First-principles data

Compound	Space group	System	Functional	Remark	Result
rhombohedral Li2ZrTeO6	R3, No. 146	-0.8% (0001) biaxial strain	SevenNet-0 (machine-learned potential)	-	E(ε) − E(0) 0.895 meV atom⁻¹; direction-averaged in-plane stress σip (positive for tension) -1.626 GPa
trigonal lutetium gallium oxide LuGaO3	P3m1, No. 156	-3.6% biaxial strain parallel to (0001), zero out-of-plane strain	DFT-PBEsol	-	E(ε) − E(0) 45.33 meV atom⁻¹
zircon-type ScPO4	I41/amd	+1.5% uniaxial strain along [110], other dimensions held	PET-MAD-S 1.6 (machine-learned potential)	-	E(ε) − E(0) 1.369 meV atom⁻¹; σ_uniaxial (tensile > 0) 2.711 GPa
Zn5Ga	P-6m2	-1.5% uniaxial strain along [1-100]	PET-MAD-S 1.6 (machine-learned potential)	-	E(ε) − E(0) 0.565 meV atom⁻¹; σ_uniaxial (tensile > 0) -0.819 GPa
rhombohedral tin silicide SnSi4	R3m, No. 160	+2.4% biaxial strain parallel to (0001), zero out-of-plane strain	SevenNet-0 (machine-learned potential)	-	E(ε) − E(0) 12.18 meV atom⁻¹; direction-averaged in-plane stress σip (positive for tension) 3.408 GPa
rhombohedral MoS2	-	+1.5% (0001) biaxial strain	GFN1-xTB (tight binding)	doubtful: it relaxed to a cell whose proportions differ from the given one's by over 8%	E(ε) − E(0) 4.665 meV atom⁻¹; direction-averaged in-plane stress σip (positive for tension) 2.729 GPa
monoclinic SiO2	C2/c, No. 15	-0.75% (001) biaxial strain	DFT-PBEsol	-	E(ε) − E(0) 0.410 meV atom⁻¹; direction-averaged in-plane stress σip (positive for tension) -0.650 GPa
hcp Cd	P63/mmc	-3% biaxial strain in the (0001) plane	PET-OMAD-S (machine-learned potential)	-	E(ε) − E(0) 13.79 meV atom⁻¹; direction-averaged in-plane stress σip (positive for tension) -4.044 GPa
NiSi2	Fm-3m	-2% uniaxial strain along [001]	GFN1-xTB (tight binding)	-	E(ε) − E(0) -0.257 meV atom⁻¹; σ_uniaxial (tensile > 0) 0.032 GPa
rhombohedral BaB2ZrO6	R-3, No. 148	+2% biaxial strain parallel to (0001), zero out-of-plane strain	DFT-PBEsol	-	E(ε) − E(0) 9.099 meV atom⁻¹; direction-averaged in-plane stress σip (positive for tension) 5.746 GPa
TiO2-B	-	uniaxial strain ∥ [010]: +1.2%	GFN1-xTB (tight binding)	-	E(ε) − E(0) 0.783 meV atom⁻¹; σ_uniaxial (tensile > 0) 1.960 GPa
orthorhombic Ta4NiAl11 intermetallic	C222, No. 21	+2% (001) biaxial strain	SevenNet-0 (machine-learned potential)	-	E(ε) − E(0) 8.335 meV atom⁻¹; direction-averaged in-plane stress σip (positive for tension) 4.176 GPa
monoclinic magnesium zinc sulfide MgZn2S3	Cc, No. 9	sheared by +5.4% between the [001] and [010] axes	SevenNet-l3i5 (machine-learned potential)	-	E(ε) − E(0) 5.594 meV atom⁻¹; tangential stress 1.568 GPa
tetragonal TiCoCu2 intermetallic	P4mm, No. 99	+1.5% (001) biaxial strain	DFT (LDA)	doubtful: it includes the strain energy of another functional's geometry	E(ε) − E(0) 12.13 meV atom⁻¹
AlB5N6	P-62m	-1.5% uniaxial strain along [1-100]	GFN1-xTB (tight binding)	-	E(ε) − E(0) 4.004 meV atom⁻¹; σ_uniaxial (tensile > 0) -8.395 GPa
hexagonal hafnium tungsten carbide HfW3C2	P63/mmc, No. 194	+2% biaxial strain parallel to (0001), zero out-of-plane strain	PET-OMAD-S (machine-learned potential)	-	E(ε) − E(0) 15.47 meV atom⁻¹; direction-averaged in-plane stress σip (positive for tension) 9.045 GPa
In2PAs	Pmn21	+1.5% shear strain between [010] and [001]	GFN1-xTB (tight binding)	-	E(ε) − E(0) 0.308 meV atom⁻¹; tangential stress 0.236 GPa
tetragonal AgNi intermetallic	P4/mmm, No. 123	uniaxial strain ∥ [001]: -1.2%	EAM (force field)	-	E(ε) − E(0) 0.302 meV atom⁻¹; σ_uniaxial (tensile > 0) -0.540 GPa
cubic LaAlO3	Pm-3m, No. 221	-0.5% (001) biaxial strain	PET-OMat-S (machine-learned potential)	-	E(ε) − E(0) 0.648 meV atom⁻¹; direction-averaged in-plane stress σip (positive for tension) -1.863 GPa
orthorhombic hafnium platinum silicide HfPtSi	Pnma, No. 62	+1.5% (001) biaxial strain	AM05	-	E(ε) − E(0) 7.891 meV atom⁻¹; direction-averaged in-plane stress σip (positive for tension) 5.313 GPa
alpha-LiAlO2	-	uniaxial strain ∥ [0001]: -1.5%	DFT-PBE	-	E(ε) − E(0) 1.674 meV atom⁻¹; σ_uniaxial (tensile > 0) -3.838 GPa
trigonal Zr5HfCN5	P3m1, No. 156	uniaxial ε_[1-100] = +3%, ε⊥ = 0	PET-OMat-S (machine-learned potential)	-	E(ε) − E(0) 13.36 meV atom⁻¹; σ_uniaxial (tensile > 0) 11.40 GPa
trigonal Ge5C7	P3m1, No. 156	-2% (0001) biaxial strain	rVV10	doubtful	E(ε) − E(0) 11.79 meV atom⁻¹
Y3C2Br	P-3m1	+0.75% biaxial strain in the (0001) plane	DFT-PBEsol	-	E(ε) − E(0) 1.140 meV atom⁻¹; direction-averaged in-plane stress σip (positive for tension) 1.652 GPa